Calculated properties

Compound & Space group & Case & Functional & Mean atomic volume [Å³ per atom] \\
\hline
HfSnO4 & I41/amd & - & DFT-HSE06 & 13 \\
B4N3P & Cm & -1% biaxial strain in the (001) plane & vdW-DF2 & 7 \\
SrThRbCsS4 & P2/m & - & DFT-PBEsol & 30 \\
Pd2Nb & Immm & 6 GPa & PET-OMat-S (machine-learned potential) & 15 \\